Simulation summary

[r2SCAN with a full core hole] In-Ga-Zn oxide (amorphous, 1:3:6 metal atomic ratio), O atom (of a hydroxyl; neighbours Ga at 1.87 Å (which has 5 O), Zn at 2.05 Å (4 O); H at 1.022 Å; 1.02 Å from the defect) at interstitial H (charge +1; as a hydroxyl; nearest metals Ga at 2.4 Å, Ga at 2.5 Å, Zn at 2.6 Å, Zn at 2.7 Å and Ga at 2.9 Å), spectrum broadened by 1 eV, photon energies calibrated using the experimental ZnO peak (remark: such values missed their lab check; a learned potential made the glass): O K-edge XANES onset energy at σ = 0.25 Mb = 533.23 eV, absorption-weighted mean photon energy ⟨E⟩ at the O K edge from 528 to 548 eV = 539.90 eV, location of the 1st of 3 maxima in the O K-edge absorption cross-section = 534.7 eV, energy of the 2nd of 3 peaks in the O K-edge XANES = 537.2 eV, O K-edge absorption peak energy (3rd of 3 peaks) = 540.4 eV
[LAK with a full core hole on r2SCAN geometries] In-Ga-Zn oxide (amorphous, 5:1:6 metal atomic ratio), O atom (neighbours Zn at 1.90 Å (which has 3 O), Zn at 1.91 Å (3 O), Zn at 1.98 Å (5 O), In at 2.23 Å (5 O); 3.08 Å from the defect) at an O vacancy (charge +2; the missing O was bonded to 4 Zn; nearest metals Zn at 2.5 Å, Zn at 2.6 Å, Zn at 2.6 Å, Zn at 2.9 Å and Zn at 3.0 Å), spectrum broadened by 1 eV, photon energies calibrated using the experimental ZnO peak (remark: such values missed their lab check; a learned potential made the glass): O K-edge XANES onset energy at σ = 0.25 Mb = 531.42 eV, absorption-weighted mean photon energy ⟨E⟩ at the O K edge from 528 to 548 eV = 538.93 eV, location of the 1st of 4 maxima in the O K-edge absorption cross-section = 532.4 eV, energy of the 2nd of 4 peaks in the O K-edge XANES = 536.5 eV, O K-edge absorption peak energy (3rd of 4 peaks) = 539.7 eV, oxygen K-edge absorption peak energy (4th of 4 peaks) = 544.5 eV
[LAK with a full core hole on r2SCAN geometries] amorphous Ga-Zn mixed oxide with a molar Ga-to-Zn ratio of 1:2, O atom (neighbours Zn at 1.93 Å (which has 4 O), Zn at 1.95 Å (4 O), Zn at 2.00 Å (4 O), Zn at 2.13 Å (4 O)), pristine structure from quench run 1, 1 eV line broadening, absolute energy scale set by the measured peak of ZnO (remark: such values missed their lab check; a learned potential made the glass): O K-edge XANES onset energy at σ = 0.25 Mb = 531.90 eV, absorption-weighted mean photon energy ⟨E⟩ at the O K edge from 528 to 548 eV = 538.28 eV, location of the 1st of 3 maxima in the O K-edge absorption cross-section = 533.6 eV, energy of the 2nd of 3 peaks in the O K-edge XANES = 537.0 eV, O K-edge absorption peak energy (3rd of 3 peaks) = 542.3 eV
[r2SCAN with a full core hole] In-Ga-Zn oxide (amorphous, 3:2:1 metal atomic ratio), O atom (neighbours Ga at 1.96 Å (which has 5 O), In at 2.02 Å (5 O), In at 2.09 Å (6 O)), pristine structure from quench run 1, 1 eV line broadening, absolute energy scale set by the measured peak of ZnO (remark: such values missed their lab check; a learned potential made the glass): O K-edge XANES onset energy at σ = 0.25 Mb = 531.52 eV, absorption-weighted mean photon energy ⟨E⟩ at the O K edge from 528 to 548 eV = 538.61 eV, location of the 1st of 3 maxima in the O K-edge absorption cross-section = 533.7 eV, energy of the 2nd of 3 peaks in the O K-edge XANES = 535.1 eV, O K-edge absorption peak energy (3rd of 3 peaks) = 538.0 eV